Computed values

| Crystal | Space group | System | Method | Remark | Result |
|---|---|---|---|---|---|
| wurtzite-phase ZnO | - | (0001) film, +3% epitaxial strain | r2SCAN | not checked against measurements | squared thickness-mode coupling factor k_t² 17.5 % |
| amorphous SiO2 film surface with an areal OH density of 4.1/nm² | - | reaction O-H* + Ru(tmm)(CO)3 → O-Ru(CO)3(tmm·H)* (Ru(tmm)(CO)3 = tricarbonyl(trimethylenemethane)ruthenium) at a full inhibitor layer of trimethoxy(phenyl)silane (bound by SiPh(OMe)3 + H* → SiC8H11O2* + CH4O; 2.1 per nm²), less one molecule per cell,, cell footprint 1.45 nm², gas pressure set to 10 Pa | transition-state theory on r2SCAN+rVV10 | not checked against measurements; from a constrained structure, not a true saddle; one patch of a glass that a learned potential made; the product can fall back, so it assumes a further step that takes 1 s; the reference layer relaxed to a lower form; the slab has a lower form; with estimated vibrations | base-10 logarithm of the per-site net rate in s⁻¹ at 150 °C, assuming no competing reactions -11.8; base-10 logarithm of the per-site net rate in s⁻¹ at 250 °C, assuming no competing reactions -10.0; base-10 logarithm of the per-site net rate in s⁻¹ at 350 °C, assuming no competing reactions -10.2 |
| monoclinic HfO2 | - | hafnium-site ruthenium, charge +2, spin 1, about C1 symmetry, nucleus: O with 1 Ru at 1.98 Å and 2 Hf at 2.11 Å, 1.98 Å from the atom with the most spin | HSE06 | - | principal component of A(¹⁷O) with the smallest absolute value 1.68 MHz; principal component of A(¹⁷O) with the second-largest magnitude -2.02 MHz; ¹⁷O A-tensor eigenvalue of largest magnitude -13.5 MHz; core-polarization contribution to the ¹⁷O isotropic hyperfine coupling constant 2.38 MHz |
| reaction CH3NC(CH3)O* + O* → CH3NC(CH2)O* + OH* on the Ru(10-11) surface | - | - | rev-vdW-DF2 | this method missed its lab check; the barrier may be too low, as DFT didn't follow the whole path | Ea relative to separately adsorbed reactants 1.19 eV |
| freestanding (101)-oriented tetragonal HfO2 (P42/nmc) thin film with a thickness of 6 cation layers | - | indexed on a 3.6 × 3.6 × 5.2 Å cell, 1×2 cell, bare, doped with 2 La for Hf and 1 O vacancy per 89 Å² cell, dopants in the second cation layer | r2SCAN+rVV10 | not checked against measurements; the doped film is only metastable | La doping energy ΔE with uptake of La2O3 (hexagonal) and release of HfO2 (monoclinic) -0.433 eV per La; vacuum-level step change ΔΔE_vac (doped minus undoped, dopant side minus opposite side) -0.10 eV |
| ZrO2(-111) (monoclinic phase, bare surface) | - | top Zr atom (originally bonded to 6 O) carrying 4 tfac (the surface has 4 H on its O atoms; tfac = trifluoroacetylacetonate), cell area 1.33 nm² | r2SCAN+rVV10 | a state may be metastable; crowded by its periodic images | net Bader charge on the Zr atom 2.73 e; Q_Bader(ligands, total) -3.17 e; outward relaxation of the Zr atom 1.97 angstrom; shortest bond distance from the Zr atom to the surface 1.93 angstrom; number of bonds still linking the Zr atom to the surface 2 |
| loss of H⁺ and H2O from the neutral complex [Fe(OH)2(H2O)3] to form [Fe(OH)3(H2O)]⁻ in water | - | - | LC-ωPBE-D3(BJ)/SMD//B3LYP-D4 with no outer waters and a literature proton hydration energy | the same calculation in ωB97M-V/SMD missed its lab check; the method's mean absolute error on like measurements is 4.1 log units | −log₁₀ Ka (T = 25 °C) 14.3 |
| bare NiAl(110) | - | C atom (bonded to 3 H, and to Al and 2 Ni of the surface) of intact adsorbed CH3, coverage 1.08 per nm² | PBEsol ΔSCF on r2SCAN+rVV10 geometries | not checked against measurements | shift in C 1s core ionisation energy (binding energy plus adsorbate-free surface work function) relative to carbon attached to 4 H in CH4 gas -1.85 eV |
| gas-phase reaction AlH2(tBu) → AlH2 + tBu | - | - | a collision-limit estimate on r2SCAN-D4//PBE0-D3(BJ) | not checked against measurements | log₁₀ of the upper-bound high-pressure-limit rate coefficient in s⁻¹ at 200 °C -9.1; log₁₀ of the upper-bound high-pressure-limit rate coefficient in s⁻¹ at 300 °C -4.3; log₁₀ of the upper-bound high-pressure-limit rate coefficient in s⁻¹ at 400 °C -0.9 |
| Si-terminated bare CoSi2(111) surface (outermost trilayer Si-Co-Si) | - | reacted Ta(NMe2)5 (split into C8H24N4Ta (on Co and Si) and C2H6N (on Si)), coverage = 0.91/nm2 | r2SCAN on r2SCAN+rVV10 geometries | other products may be lower | WF after adsorption 3.17 eV |
| Ag(111) at a terrace loading of 0.9 Br/nm² | - | etch step *Ag + *Br → AgBr(g) (the Ag is an adatom, and takes Br from the terrace), cell area 1.15 nm² | r2SCAN+rVV10 | - | ΔE_ZPE for the reaction to the separated products -0.02 eV |
| Ta(NH)I(ads) → TaNI(ads) + H(ads) on ε-TaN(10-11) (N termination) | - | - | r2SCAN+rVV10//rev-vdW-DF2 | this method puts whole depositions too far uphill | reaction energy E_rxn, non-interacting separate adsorbates -0.68 eV |
| low-density amorphous InGaZnO4 (5.24 g/cm³) | - | O atom (bonded to 1 In, 1 Ga and 1 Zn; 2.29 Å from the defect) at interstitial H (charge -1; as a hydroxyl; nearest metals Zn at 2.4 Å, In at 2.7 Å, Zn at 2.8 Å, In at 2.9 Å and In at 2.9 Å) | r2SCAN | not checked against measurements; a learned potential made the glass; it may ionize in a larger cell; metals trap two of the electrons, and in HSE06 such forms are almost never as stable as charge +1; without the cell's charged background, about 0.2 eV higher per unit of positive charge; with the core hole its sign may differ | initial-state contribution to the O 1s binding energy shift from the average over O atoms in the defect-free film 0.06 eV; change in the atom's initial-state O 1s binding energy on introducing the defect -0.20 eV |
| Ge-I | - | phosphorus interstitial defect, q = +1, no scattering by free electrons or holes | r2SCAN + T-matrix and Boltzmann transport | this method missed its lab check on dopants that give free carriers | defect density threshold for 10% suppression of κph at T = 300 K 1.7e+18 per cm³; defect density threshold for 50% suppression of κph at T = 300 K 3.9e+19 per cm³ |
| reaction Mo((CH3)3CN)2(N(CH3)2)2* + H* → Mo((CH3)3CN)2(N(CH3)2)* + HN(CH3)2* on Mo(321) | - | - | harmonic transition-state theory on rev-vdW-DF2 | this method missed its lab check on barriers; only an estimate, as no saddle converged | 200 °C forward rate constant per site at unit coverages, log10(k/s⁻¹) -2.9; 300 °C forward rate constant per site at unit coverages, log10(k/s⁻¹) -0.3; 400 °C forward rate constant per site at unit coverages, log10(k/s⁻¹) 1.5; log₁₀(k_−1/s⁻¹), reverse step, per site with θ = 1 for each reacting adsorbate, T = 300 °C -12.0 |
| the gas-phase oxidative addition RhCl(CO)2 + SiH4 → RhH(SiH3)Cl(CO)2 | - | - | transition-state theory with Eckart tunneling on ωB97M-V//ωB97X-D3(BJ) | this method missed its lab check on rates; in ωB97M-V at 300 °C it's limited by collisions, so only an upper bound; a lower saddle may exist; overstated, as the saddle lies below the reactants; may be far slower at low pressure | log10 k_HPL at 100 °C (k in cm³/molecule/s) -9.4; log10 k_HPL at 200 °C (k in cm³/molecule/s) -9.3; log10 k_HPL at 300 °C (k in cm³/molecule/s) -9.3; log10 k_HPL at 400 °C (k in cm³/molecule/s) -9.3 |
| polar orthorhombic HfO2 whose cation sites are 6.25% Y and 6.25% Gd, with 3.12% of the O sites vacant to compensate | - | fully relaxed Hf28Y2Gd2O62 supercell, one special quasi-random structure | HSE06 | - | one third of the trace of the static dielectric tensor at fixed strain 21.5; long-axis (a) static dielectric constant, strain-clamped 18.8; ε22^S (static) 22.0; clamped static relative permittivity along the polar axis c 23.7 |
| Cu | Fm-3m | interstitial P | RPBE | not checked against measurements; a host atom left its site as it relaxed; may not be converged with the cell's size | relative formation energy of P (most stable site = 0) 1.84 eV |
| AlN(0001) with every outermost Al atom capped, 75% by NH2 and 25% by NH3 | - | MoOCl4 adsorbed, supercell area of 1.00 nm² | r2SCAN+rVV10 | not checked against measurements; an electron probably moves on adsorption; the adsorbed molecule is an ion; the polar slab has an unscreened field | molecular adsorption energy, E(surface + molecule) − E(surface) − E(molecule) -0.87 eV |
| gas-phase reaction MoMe5 → MoMe4 + Me | - | - | ωB97M(2)//PBE0-D3(BJ) | - | BDE at 298 K 142.3 kJ/mol |
| polar orthorhombic (Pca21) ZrO2 with Sc on 6.25% of the cation sites and Nb on 6.25% of the cation sites | - | stress-free, one quasi-random Zr28Sc2Nb2O64 cell | r2SCAN+rVV10 | not checked against measurements | average high-frequency dielectric constant ε∞ 5.14 |
| IrAl | Pm-3m | isolated [100] nanowire with a diameter of 0.59 nm, made, 6-atom Al3Ir3 repeat unit, axial transport at 300 K | r2SCAN | not checked against measurements; magnetic here, unlike the bulk, perhaps spuriously; functionals differ widely on its moments; its moments gain little, and may vanish with more k-points; a lower magnetic state may have been missed | Sharvin conductance 4.00 G₀; ballistic Landauer conductance per cross-sectional area G/A 1.15 ×10¹⁵ S/m²; conductance per unit cross section relative to bulk in the ballistic limit 3.57; bulk-normalized conductivity (CRTA, same τ as bulk) 2.73; majority-spin fraction of the ballistic conductance 50 % |
| Pt3Ti | Pm-3m | slip by 1/2[110] on (001), between atomic planes 1.96 Å apart | RPBE on r2SCAN geometries | not checked against measurements | unstable stacking-fault energy, relaxed only along the normal 837 mJ/m²; generalized stacking fault energy (GSFE) at the end of the slip path, relaxed only normal to the fault plane -21.9 mJ/m² |
| amorphous In-Ga-Zn oxide (In:Ga:Zn = 2:1:2) | - | Zn atom (neighbours O at 1.93, 1.98 and 1.98 Å; nearest metal Ga at 2.85 Å; 1.85 Å from the defect) with the most spin in its sphere at an O vacancy (charge +1; the missing O was bonded to 1 In, 1 Ga and 1 Zn; nearest metals Zn at 1.8 Å, In at 1.9 Å, Ga at 2.4 Å, Zn at 3.0 Å and In at 3.3 Å) | r2SCAN | a learned potential made the glass; this form is never the stable one in HSE06 | s-like net spin within the atom's PAW radius 0.061 electrons; p contribution to the atom's net spin in its projector augmented-wave (PAW) sphere 0.054 electrons; nd↑ − nd↓ in the atom's PAW sphere 0.000 electrons |